Simulation summary

Task: estimate the B3LYP-D4/C-PCM result for the second transition state in the aqueous cleavage of the Si-Si bond of Si(GeH3)(SiH3)(OH)-SiH3 (a cluster model of SiGe) by OH⁻ (3 further explicit waters, etchant at 1 mol/L, associative path; at this point: Si-Si breaks).
Answer: Si–Si_LG distance (LG: leaving group) 2.939 Å and magnitude of the imaginary vibrational frequency 124 1/cm

Task: estimate the ωB97X-D3(BJ) result for gaseous Si(SiH3)F2⁻ (singlet, anion of: difluoro(silyl)silicon).
Answer: Si–Si separation 2.448 Å, distance from the silicon centre to a ligand fluorine atom 1.682 Å, F-Si-F angle (at the central atom) 98 degrees and F-Si-Si angle (at the central atom) 96 degrees

Q: What does B3LYP-D4/C-PCM give for the first intermediate in the aqueous cleavage of the Si-Si bond of SiH2-SiH2 in the ring SiH2(SiH2)3 (a cluster model of amorphous silicon) by HF2⁻ (3 further explicit waters, etchant at 1 mol/L, associative path; at this point: adduct)?
A: The Si–Si_LG distance (LG: leaving group) is 2.369 Å, the new Si–F bond length is 1.960 Å and the angle subtended at the central atom by the added group and the leaving group is 93 °.

Q: What does B3LYP-D4/C-PCM give for the second transition state in the aqueous cleavage of the Si-Si bond of Si(BH3⁻)(SiH3)(OH)-SiH3 (a cluster model of silicon with boron) by F⁻ (3 further explicit waters, etchant at 1 mol/L, direct path with no adduct; at this point: H transfer) (remark: continuum solvation is poor at so high a charge)?
A: The Si–Si_LG distance (LG: leaving group) is 4.071 Å and the magnitude of the imaginary vibrational frequency is 1104 1/cm.

Q: What does B3LYP-D4/C-PCM give for the third transition state in the aqueous cleavage of the Si-Si bond of Si(SiH3)2(OH)-SiH3 (a cluster model of silicon) by F⁻ (no further explicit waters, etchant at 1 mol/L, associative path; at this point: H transfer)?
A: The Si–Si_LG distance (LG: leaving group) is 3.989 Å and the magnitude of the imaginary vibrational frequency is 1027 1/cm.

Q: What does ωB97X-D3(BJ) give for the reactant complex of the gas-phase oxidative addition Rh(C2H4)(acac) + Si2H6 → Rh(C2H4)(SiH3)2(acac) (singlet; acac: acetylacetonate)?
A: The Si–Si distance (breaking bond) is 2.33 Å, the Mayer bond order of the silicon–silicon bond that breaks during the reaction is 0.92, the r(Rh–Si) for the shorter of the bonds formed in the reaction is 2.30 Å, the Rh–Si bond order (Mayer) for the shorter of the bonds formed in the reaction is 0.76, the Rh···Si separation for the longer bond made in the reaction is 3.28 Å and the bond order from Mayer analysis of the longer Rh–Si bond formed on going from reactants to products is 0.08.

Q: What does B3LYP-D4/C-PCM give for the second intermediate in the aqueous cleavage of the Si-Si bond of SiH2(OH)-SiH3 (a cluster model of silicon) by F⁻ (3 further explicit waters, etchant at 1 mol/L, associative path; at this point: with the bond broken and a new group on the center)?
A: The Si–Si_LG distance (LG: leaving group) is 4.136 Å, the new Si–F bond length is 1.640 Å and the angle subtended at the central atom by the added group and the leaving group is 92 °.

Task: estimate the ωB97X-D3(BJ) result for the gas-phase oxidative addition Pt(CH3)2(cod) + Si2H6 → Pt(SiH3)2(CH3)2(cod) (cod: 1,5-cyclooctadiene).
Answer: product Si-Si distance (bond broken in the reaction) 3.01 Å, MBO(Si···Si) in the product, broken bond 0.15, Pt-Si distance (shorter new bond in the product) 2.33 Å, Pt-Si Mayer bond order (shorter new bond in the product) 0.88, Pt-Si distance (longer new bond in the product) 2.39 Å and Pt-Si Mayer bond order (longer new bond in the product) 0.78